First-principles data

- Tb2Si2O7 (space group P-1), (01-1) surface, ending in 3 O over O: r2SCAN meta-GGA (remark: 4f levels left out) filled surface states above valence top 0.29 eV, empty surface states below conduction bottom 0.12 eV, tensile surface stress averaged over directions 2.8 N/m
- KAsOF$_4$ (space group P2$_1$/c), (11$\bar{1}$) surface plane, outermost layer F (out of 3 F), subsurface 2 F (out of 3 F) and O: r2SCAN meta-GGA filled surface states above valence top 0.14 eV, tensile surface stress averaged over directions 0.2 N/m
- BaSr$_2$O$_3$ (space group Immm), (010) surface plane, outermost layer BaSr$_2$O$_3$, subsurface BaSr$_2$O$_3$: r2SCAN meta-GGA filled surface states above valence top 0.11 eV, empty surface states below conduction bottom 0.13 eV, tensile surface stress averaged over directions 1.6 N/m
- LaAgOS (space group P4/nmm), (102) surface plane, outermost layer AgO, subsurface S: r2SCAN meta-GGA filled surface states above valence top 0.44 eV, tensile surface stress averaged over directions 1.0 N/m
- BaMn$_3$(P$_2$O$_7$)$_2$ (space group P2$_1$/c), (10$\bar{1}$) surface plane, outermost layer a half-occupied layer of O, subsurface Mn, a half-occupied layer of O, a half-occupied layer of O, P, a half-occupied layer of O and O: r2SCAN+U filled surface states above valence top 0.29 eV, empty surface states below conduction bottom 0.83 eV, tensile surface stress averaged over directions 0.2 N/m
- MgH$_2$Se$_2$O$_8$ (space group P2$_1$/c), (001) surface plane, outermost layer O, subsurface H, O (out of SeO), Se (out of SeO), O and O: r2SCAN meta-GGA filled surface states above valence top 0.61 eV, tensile surface stress averaged over directions 0.1 N/m
- CaNb2O6 (space group Pbcn), (110) surface, ending in O over O and Nb: r2SCAN meta-GGA filled surface states above valence top 0.40 eV, tensile surface stress averaged over directions -0.3 N/m
- Cs3MnF7 (space group P4/mbm), (110) surface, ending in half a plane of Cs2F2 over Cs: r2SCAN+U filled surface states above valence top 0.13 eV, tensile surface stress averaged over directions 0.1 N/m